Ag6AsPS6 (No. 146) was studied in HSE06@PBE, where its calculated smallest direct gap equals 2.473 eV.

AlGaInSe3 (No. 8) was studied in rev-vdW-DF2, where its calculated smallest direct gap equals 1.269 eV.